Computed values

GGA-PBEsol predicts that the point defect Re_Ga in Heusler GaMnCo2 (Fm-3m) (dopant: Re, 12.5%) (remark: doubtful: the average over energy may be far from the value at the Fermi level itself, and can even change the other way) has a spin polarisation of the electronic states near the Fermi level of 56.87 %.
r²SCAN gives the point defect V_As^{0} (next to 1 As, 2 Co and 1 Fe) in CoFeAs4 (P2/m) (supercell size: 24 atoms) a spin polarisation of the electronic states near the Fermi level of 6.14 %, a total magnetization of the cell of 3.009 Bohr magnetons and a maximum local spin moment of 2.084 Bohr magnetons.
r²SCAN gives Mo substituting for Hf in Ba2YHfO6 (Fm-3m) (1 in 4) a spin polarisation of the electronic states near the Fermi level of -29.81 % and a maximum local spin moment of 0.152 Bohr magnetons.
r²SCAN gives Cu4Ni2Pt (R3m) (remark: doubtful) a spin polarisation of the electronic states near the Fermi level of -36.41 %.